Computed values

Within DFT (PBEsol), MoCrC$_2$Se$_2$ [P2/m, #10] is found to have a Se-site bond length averaged over the 12 nearest neighbours of 2.859 Å.